Compound  System  Method  Remark  Result
AlI3* on Al/Rh-terminated RhAl(110) with Rh* preadsorbed at 15.8 nm⁻²  1.01 nm² surface supercell  optB88-vdW//rev-vdW-DF2  the same calculation in rev-vdW-DF2 missed its lab check on clean surfaces; the surface itself rearranges; a bond is so stretched that an adsorbate may be little more than its pieces; an adsorbed state may be short-lived; it may split as it lands; a ligand has nearly left the adsorbed molecule  E_ad (negative = bound) -4.79 eV
aniline adsorbed on Ge(111), with one H on each top Ge atom  undissociated, 0.80 molecules/nm²  ωB97M-V//r2SCAN+rVV10  not checked against measurements  energy of adsorption, negative when adsorption is favorable -0.47 eV
pyridine adsorbed on bare tetragonal SrTiO3(001), SrO-ended  undissociated, 0.83 molecules/nm²  rev-vdW-DF2//r2SCAN+rVV10  the real surface's reconstruction is left out  energy of adsorption, negative when adsorption is favorable -0.64 eV
Al(N(CH3)2)2(MeCp) adsorbed on Al-terminated D023-ZrAl3(110)  -  rev-vdW-DF2  this method missed its lab check  E_ad (negative = bound) -3.10 eV; formation energy (reference phases: Al(s), CH4(g), NH3(g), H2(g)) 6.62 eV
AlCl3/NiAl(110) (Al/Ni termination, Cp precoverage 3.7 nm⁻²)  1.64 nm² surface supercell  rev-vdW-DF2  this method missed its lab check on clean surfaces; an adsorbed state may be short-lived  E_ad (negative = bound) -1.17 eV
Rh(CH2CHCH2)(CO)2 adsorbed on Rh(211) with an O precoverage of 7.5 nm⁻²  1.07 nm² surface supercell  RPBE//rev-vdW-DF2  the same calculation in rev-vdW-DF2 missed its lab check on clean surfaces; the layer rearranges into a higher form than its reference, and a lower one may exist  E_ad (negative = bound) -0.20 eV
SiH3CH3 adsorbed on Si-terminated PtSi(011) (axes b < a < c) precovered with 4.4 PF3 per nm²  1.58 nm² surface supercell  optB88-vdW//rev-vdW-DF2  the same calculation in rev-vdW-DF2 missed its lab check on clean surfaces; the layer rearranges into a lower form than its reference; the search may have missed a lower arrangement of the layer  E_ad (negative = bound) -0.47 eV; change in adsorbate binding energy from the clean surface (positive = weakened, negative = strengthened) -0.09 eV
SiH4/C54-TiSi2(111) (Si termination, F precoverage 15.4 nm⁻²)  1.36 nm² surface supercell  r2SCAN+rVV10//rev-vdW-DF2  the same calculation in rev-vdW-DF2 missed its lab check on clean surfaces; the surface itself rearranges; the layer rearranges into a lower form than its reference; the layer has a lower arrangement that the search missed; may include a further rebuilding of the surface  E_ad (negative = bound) -0.26 eV
SiMe3Cl adsorbed on a free monolayer of MoSe2  undissociated, 0.66 molecules/nm²  HSE06-D3//r2SCAN+rVV10  not checked against measurements  energy of adsorption, negative when adsorption is favorable -0.59 eV
SiH3(NMe2) adsorbed on diamond(111), with one H on each top C atom  undissociated, 1.14 molecules/nm²  r2SCAN+rVV10  not checked against measurements  energy of adsorption, negative when adsorption is favorable -0.41 eV
BCl3 adsorbed on Br-terminated Si(100)-(2×1) with one Br per dimer atom  undissociated, 0.85 molecules/nm²  HSE06-D3//r2SCAN+rVV10  not checked against measurements  energy of adsorption, negative when adsorption is favorable -0.33 eV
Ta(NMe2)5 adsorbed on amorphous HfO2 with 6.7 F per nm²  undissociated, 0.84 molecules/nm²  HSE06-D3//r2SCAN+rVV10  not checked against measurements; one small patch, and a learned potential made the glass; the surface is metastable, as it has a lower form; a bond of the surface opens  energy of adsorption, negative when adsorption is favorable -1.94 eV